Within r2SCAN, PuSc3Li4Se8 (R-3m, rhombohedral) is found to have a mean Bader basin volume (Li) of 4.0 Å³, a mean Bader basin volume (Sc) of 10.9 Å³, a mean Bader basin volume (Pu) of 20.3 Å³ and a mean Bader basin volume (Se) of 34.6 Å³.
Within r2SCAN, Fr4RhO5 (I4) is found to have a mean Bader basin volume (Fr) of 37.7 Å³, a mean Bader basin volume (Rh) of 12.7 Å³ and a mean Bader basin volume (O) of 16.3 Å³.
MnCu2O5 (C2/m, monoclinic) was studied in r2SCAN+U, where its mean Bader basin volume (Cu) equals 10.0 Å³, its mean Bader basin volume (Mn) equals 7.5 Å³ and its mean Bader basin volume (O) equals 14.5 Å³.
IrFe2Cr (I4/mmm, tetragonal) was studied in r2SCAN, where its mean Bader basin volume (Cr) equals 10.3 Å³, its mean Bader basin volume (Fe) equals 11.2 Å³ and its mean Bader basin volume (Ir) equals 19.4 Å³.
Within r2SCAN, CdCsP3O9 (Pnma, orthorhombic) is found to have a mean Bader basin volume (Cs) of 34.9 Å³, a mean Bader basin volume (Cd) of 14.4 Å³, a mean Bader basin volume (P) of 3.0 Å³ and a mean Bader basin volume (O) of 17.1 Å³.
ScMnCoC2 (I-4m2) was studied in r2SCAN, where its mean Bader basin volume (Sc) equals 10.4 Å³, its mean Bader basin volume (Mn) equals 9.1 Å³, its mean Bader basin volume (Co) equals 9.6 Å³ and its mean Bader basin volume (C) equals 11.2 Å³.
MgAlF6 (Fm-3m) was studied in r2SCAN, where its mean Bader basin volume (Mg) equals 4.4 Å³, its mean Bader basin volume (Al) equals 2.9 Å³ and its mean Bader basin volume (F) equals 15.2 Å³.
Ga3AgLa3Ge2 (P-62m, hexagonal) was studied in r2SCAN, where its mean Bader basin volume (La) equals 23.2 Å³, its mean Bader basin volume (Ag) equals 21.9 Å³, its mean Bader basin volume (Ga) equals 21.6 Å³ and its mean Bader basin volume (Ge) equals 26.9 Å³.
PdCo2Ti2 (P4/mbm, tetragonal) was studied in r2SCAN, where its mean Bader basin volume (Ti) equals 9.7 Å³, its mean Bader basin volume (Co) equals 14.7 Å³ and its mean Bader basin volume (Pd) equals 19.1 Å³.
Within r2SCAN, Sc4GeSbSe2 (P2/m) is found to have a mean Bader basin volume (Sc) of 11.7 Å³, a mean Bader basin volume (Ge) of 31.5 Å³, a mean Bader basin volume (Sb) of 35.5 Å³ and a mean Bader basin volume (Se) of 30.8 Å³.
SnIn2Sr8 (C2/m, monoclinic) was studied in r2SCAN, where its mean Bader basin volume (Sr) equals 28.3 Å³, its mean Bader basin volume (In) equals 74.7 Å³ and its mean Bader basin volume (Sn) equals 76.2 Å³.
Within r2SCAN+rVV10, CCl2F2 (CFC-12) (Fdd2, orthorhombic) is found to have a mean Bader basin volume (C) of 3.8 Å³, a mean Bader basin volume (Cl) of 29.4 Å³ and a mean Bader basin volume (F) of 15.6 Å³.
RuNa2TeO6 (R3, rhombohedral) was studied in r2SCAN, where its mean Bader basin volume (Na) equals 8.3 Å³, its mean Bader basin volume (Ru) equals 11.1 Å³, its mean Bader basin volume (Te) equals 9.0 Å³ and its mean Bader basin volume (O) equals 14.9 Å³.
TcBa2O4 (I4/mmm, tetragonal) was studied in r2SCAN, where its mean Bader basin volume (Ba) equals 22.9 Å³, its mean Bader basin volume (Tc) equals 10.3 Å³ and its mean Bader basin volume (O) equals 13.1 Å³.
Within r2SCAN, Mo2PrCsO8 (Pccm, orthorhombic) is found to have a mean Bader basin volume (Cs) of 37.4 Å³, a mean Bader basin volume (Pr) of 16.6 Å³, a mean Bader basin volume (Mo) of 10.3 Å³ and a mean Bader basin volume (O) of 16.4 Å³.
YbPO4 (ytterbium phosphate) (I41/amd, tetragonal) was studied in r2SCAN, where its mean Bader basin volume (Yb) equals 11.5 Å³, its mean Bader basin volume (P) equals 2.7 Å³ and its mean Bader basin volume (O) equals 13.8 Å³.
Ga2Te2S (Cc, monoclinic) was studied in r2SCAN+rVV10, where its mean Bader basin volume (Ga) equals 16.0 Å³, its mean Bader basin volume (Te) equals 41.2 Å³ and its mean Bader basin volume (S) equals 29.1 Å³.
FeHC5O4 (C2/m, monoclinic) was studied in r2SCAN, where its mean Bader basin volume (Fe) equals 9.5 Å³, its mean Bader basin volume (H) equals 5.8 Å³, its mean Bader basin volume (C) equals 7.8 Å³ and its mean Bader basin volume (O) equals 13.8 Å³.
Within r2SCAN, Al8NiLi2 (P4/mmm, tetragonal) is found to have a mean Bader basin volume (Li) of 3.3 Å³, a mean Bader basin volume (Ni) of 30.1 Å³ and a mean Bader basin volume (Al) of 16.9 Å³.
Sn4SrSe8 (R-3m, rhombohedral) was studied in r2SCAN+rVV10, where its mean Bader basin volume (Sr) equals 20.7 Å³, its mean Bader basin volume (Sn) equals 17.9 Å³ and its mean Bader basin volume (Se) equals 36.6 Å³.
Within r2SCAN, V2TiNa2Se6 (P-1, triclinic) is found to have a mean Bader basin volume (Na) of 9.6 Å³, a mean Bader basin volume (Ti) of 9.7 Å³, a mean Bader basin volume (V) of 10.6 Å³ and a mean Bader basin volume (Se) of 32.2 Å³.
In3Ag2CuMg3 (P-62m, hexagonal) was studied in r2SCAN, where its mean Bader basin volume (Mg) equals 6.8 Å³, its mean Bader basin volume (Cu) equals 18.5 Å³, its mean Bader basin volume (Ag) equals 28.9 Å³ and its mean Bader basin volume (In) equals 26.2 Å³.
Within r2SCAN+rVV10, Er7C2NI12 (P-1) is found to have a mean Bader basin volume (Er) of 15.9 Å³, a mean Bader basin volume (C) of 15.0 Å³, a mean Bader basin volume (N) of 13.9 Å³ and a mean Bader basin volume (I) of 47.5 Å³.
Y4Ru3Rh (P4/mmm) was studied in r2SCAN, where its mean Bader basin volume (Y) equals 14.3 Å³, its mean Bader basin volume (Ru) equals 24.9 Å³ and its mean Bader basin volume (Rh) equals 24.7 Å³.